Computed values

According to r2SCAN+rVV10, a (110) slab of Al2 Sn1 Te4 in I422 (remark: perhaps lowered by a distortion) has a surface energy of 0.25 J/m².
At the r2SCAN level, a (100) slab of O6 Sn5 in P21 shows a surface energy of 0.06 J/m².
At the r2SCAN level, the (100) surface of Rb2AgTaO4 in P4/mmm shows a surface energy of 0.57 J/m².
At the r2SCAN level, the (111) surface of CaIrIn4 in Pmma shows a surface energy of 0.95 J/m².
At the r2SCAN level, a (001) slab of As1 Ca1 Cs1 in P4/nmm shows a surface energy of 0.15 J/m².
At the r2SCAN+rVV10 level, a (110) slab of Mg3 Na6 Se12 Si4 in P2 shows a surface energy of 0.51 J/m².
According to r2SCAN, a (001) slab of Ga2 Hg5 Se8 in P-4 has a surface energy of 0.16 J/m².
According to r2SCAN+rVV10, a (1-10) slab of As4 Br1 C12 F31 N12 in P1 has a surface energy of 0.15 J/m².